First-principles data

aqueous conversion of [VF4(OH)(H2O)]⁻ (octahedral, doublet) to [VF4(OH)]⁻ (trigonal bipyramidal, doublet), balanced with H2O(l) by PBE0-D3(BJ)/SMD//B3LYP-D4 with no outer waters (remark: not checked against measurements) -> standard Gibbs energy difference (products − reactants) at 25 °C -4.4 kJ/mol
CoSi in P213, interstitial P, P takes a site of Si and pushes that atom out, under 1 bar each of PH3 and H2, if no compound forms by PBEsol on rescaled r²SCAN geometries (remark: not checked against measurements) -> log10 of the equilibrium concentration of dissolved P in atoms per host atom at 100 °C -71.8, log10 of the equilibrium concentration of dissolved P in atoms per host atom at 400 °C -39.5, log10 of the equilibrium concentration of dissolved P in atoms per host atom at 800 °C -24.4
amorphous indium gallium zinc oxide with an atomic ratio of In:Ga:Zn = 4:1:1, O atom (of a hydroxyl; neighbours Ga at 1.92 Å (which has 5 O), In at 2.08 Å (5 O); H at 0.980 Å; 0.98 Å from the defect) at interstitial H (charge +1; as a hydroxyl; nearest metals Zn at 2.3 Å, Ga at 2.5 Å, In at 2.6 Å, In at 3.4 Å and In at 3.4 Å) by LAK with a full core hole on r²SCAN geometries (remark: such values missed their lab check; a learned potential made the glass; includes a lasting rearrangement of the glass) -> E_onset(with defect) − E_onset(without defect) for the same atom's O K-edge absorption 2.20 eV, ΔE_centroid (O K-edge XAS, relative to the same atom without the defect) 1.15 eV
amorphous indium gallium zinc oxide with an atomic ratio of In:Ga:Zn = 2:1:3, Zn atom (bonded to 4 O at 1.88 to 2.09 Å), non-defective cell, melt-quench realization 7 by LAK on r²SCAN geometries (remark: such values missed their lab check; a learned potential made the glass; the sign means little, as η is near 1) -> ⁶⁷Zn NMR quadrupolar coupling parameter C_Q -23.8 MHz
oxygen occupying an arsenic lattice site near the interface of Al2O3 on As-terminated In0.5Ga0.5As(001), 9.4 Å into the In0.5Ga0.5As from interface 2, the lower As-terminated (001) face of In0.5Ga0.5As against Al2O3, at a site bonded to 2 Ga + 2 In by hybrid DFT (HSE06) (remark: one site in one model) -> total spin moment in charge state -1 0.00 μ_B, nearest-neighbor distance of the O atom, to Ga, charge state -1 1.880 Å, intrinsic atomic orbital (IAO) partial charge of O in charge state -1 -0.80 e
Ir (fcc) sigma-3 (112)[1-10] symmetric tilt grain boundary containing Ti, Ir substitutional site, 1.4 Å off the boundary plane, 1 solute/0.72 nm² by DFT (r2SCAN) (remark: this method missed its lab check) -> segregation energy ΔE_seg from a bulk Ir substitutional site (negative if bound) 0.23 eV
gaseous CoCp(CO)(py), name: carbonyl(cyclopentadienyl)(pyridine)cobalt by ωB97X-D3(BJ) (remark: a ground state's spin is unsure) -> shortest central atom–ligand distance d(Co–C) 1.819 Å, max. central atom-ligand distance d(Co-C) 2.276 Å, R_Co–N 2.182 Å, C–Co–Cp(centroid) 127 degrees, θ_C-Co-N 103 degrees, Cp–Co–N bond angle 129 degrees
interfacial diffusion of Sn at the Rh(111)/α-quartz SiO2(0001) coincidence interface with O termination, 13:4 surface unit cells, twist angle 13.9°, in-plane strain in SiO2 of -1.5% and -1.5% by DFT-PBEsol (remark: the same calculation in r2SCAN missed its lab check; an idealized interface) -> Sn_Rh–V_Rh pair migration barrier along [-101] 2.41 eV, Sn_Rh–V_Rh pair migration barrier along [1-21] 2.41 eV
HfO2 (polar orthorhombic Pca2₁) doped with In on 6.25% of the cation sublattice and charge-balanced by vacancies on 1.56% of O sites, film orientation (111), biaxial strain 0%, one Hf30In2O63 SQS, switching path: uniform, via tetragonal by DFT (r2SCAN) (remark: not checked against measurements) -> activation barrier for ferroelectric switching 66.5 meV per formula unit, energy difference between the reversed and initial states at fixed dopant positions -1.4 meV per formula unit, Ps along c (ΔP/2) 48.5 μC cm⁻²
amorphous In-Ga-Zn oxide (In:Ga:Zn = 1:1:4), Zn atom (neighbours O at 1.94, 1.98 and 2.14 Å; H at 1.62 Å; nearest metal Zn at 2.93 Å; 1.62 Å from the defect) at an O vacancy holding one H (charge -1; as H on metal; the missing O was bonded to 1 Ga and 2 Zn; nearest metals Ga at 1.6 Å, Zn at 1.7 Å, Zn at 2.3 Å, Zn at 3.1 Å and Zn at 3.2 Å) by DFT (r2SCAN) (remark: such values missed their lab check; a learned potential made the glass; metals trap two of the electrons, and in HSE06 such forms are almost never as stable as charge +1) -> ⁶⁷Zn NMR quadrupolar coupling parameter C_Q 20.5 MHz, quadrupolar asymmetry parameter ηQ 0.45
rhombohedral InGaZnO4 (R3m) with Br substituting for 2.78% of the O (1.4×10²¹ dopants per cm³), Ga and Zn in different layers, q = 0 dopant with periodic images, nearest neighbors 1 Ga and 3 Zn, r2SCAN lattice of the undoped host, site point group m, no SOC by HSE06 on r²SCAN geometries (remark: not checked against measurements) -> rms electron–defect scattering matrix element of the dopant multiplied by supercell volume Ω, for q = 0.73 Å⁻¹ at 1.51 eV from the conduction band edge 28 eV Å³
cubic intermetallic Mo3Al in Pm-3n, cubic, unsupported Ø 0.56 nm nanowire with [100] axial orientation, made, 8 atoms/cell, cell formula Al2Mo6 by DFT (r2SCAN) (remark: not checked against measurements) -> E − E_bulk per atom at 0 K 1.997 eV atom⁻¹, energy relative to bulk, normalised to the nominal surface area (T = 0 K) 2.95 J/m²
low-cristobalite SiO2(101) carrying 4.9 single (Q³) SiOH groups per 100 Å², reaction In-O-H* + InMe3 → In-O-InMe2* + CH4 (next cycle's ligand exchange; following O-H* + InMe3 → O-InMe2* + CH4 and then O-InMe2* + H2O → O-InMe(OH)* + CH4 and then O-InMe(OH)* + H2O → O-In(OH)2* + CH4; the grafted In is bonded to one O and one OH of the surface), 1.63 nm² supercell by rev-vdW-DF2//r²SCAN+rVV10 (remark: r2SCAN+rVV10 missed its lab check on barriers; the reference surface relaxed to a lower form; the starting fragment isn't quite the equation's) -> ΔE‡ relative to the adsorbed reactants 0.67 eV, barrier height measured from the separated reactants -0.01 eV, effective barrier with desorption included (largest climb from any state to a later one along the reaction path) 0.67 eV
Ni2Al3 in P-3m1, Bi on Al's site, the lowest of the inequivalent sites by DFT (r2SCAN) (remark: not checked against measurements) -> heat of solution of bismuth (references: bulk Bi and bulk Al) 2.07 eV
gaseous ReS3, name: rhenium trisulfide by binary-encounter-Bethe (BEB) theory on G0W0 levels//ωB97X-D3(BJ) (remark: not checked against measurements) -> peak total electron-impact ionisation cross-section 16.9 Å², electron energy at the ionization cross section maximum 62 eV
amorphous In-Ga-O with In:Ga = 3:1, In atom (with a share of the trapped electrons; neighbours O at 2.18, 2.23, 2.25, 2.26 and 2.34 Å; nearest metal In at 2.78 Å; 1.97 Å from the defect) at an O vacancy with one H 2.3 Å away (charge -1; as H on metal; the missing O was bonded to 3 In; the metals nearest to the vacant site are In at 1.3 Å, In at 2.0 Å, In at 2.5 Å, In at 3.7 Å and In at 3.8 Å) by HSE06 ΔSCF on r²SCAN geometries (remark: not checked against measurements; a learned potential made the glass; the structure isn't a minimum in HSE06; it may ionize in a larger cell; metals trap two of the electrons, and in HSE06 such forms are almost never as stable as charge +1; without the cell's charged background, about 0.2 eV higher per unit of positive charge) -> EB(In 3d) − ⟨EB(In 3d, defect-free film)⟩ -0.38 eV